Calculated properties

transition-state theory on r²SCAN+rVV10 (no better than guessing on published processes) run on bare copper(111) versus amorphous SiO2, OH coverage 4.1 nm⁻², initial uptake of methoxo(methyl)bis(methylcyclopentadienyl)hafnium after the inhibitor pyridine (100 Pa; a full layer wherever it stays), precursor supplied at 10 Pa (remark: this method missed its lab check on sticking probabilities; first steps on ideal surfaces, not a film's selectivity; one patch of a glass that a learned potential made; the reference surface relaxed to a lower form; the slab has a lower form; this approach missed its lab check on selectivity; uptake on Cu(111) may be too low) finished: log10 of the uptake rate ratio of Cu(111) to SiO2 at 150 °C = -69.1, log10 of the uptake rate ratio of Cu(111) to SiO2 at 250 °C = -56.6